According to r2SCAN + spin-orbit coupling, CuCdAlTe3 (space group Cm, No. 8) has an energy separation of the spin-split valence bands of 1 meV, a coefficient α of the SOC-induced valence-band spin splitting of 0.09 eV Å, a CB spin splitting of 1 meV and a linear spin-splitting coefficient of the conduction band of 0.11 eV Å. According to r2SCAN+rVV10, BaInSb (space group Pnma, No. 62) has a 450 nm reflectance of 45 %, a 550 nm reflectance of 47 %, a 633 nm reflectance of 44 % and a 650 nm reflectance of 44 %. At the r²SCAN level, CoGaGe (space group Pnma, No. 62) shows an elastic modulus c44 of 40.2 GPa, an elastic modulus c55 of 91.2 GPa and an elastic modulus c66 of 68.7 GPa. At the r²SCAN level, Na2TlInS4 (space group P2/m) shows a formation energy of -0.89 eV/atom.